Calculated properties

In$_2$TeS$_2$ (Imm2, orthorhombic) was studied in PET-OMAD-S (machine-learned potential), where its formation energy equals -0.43 eV per atom.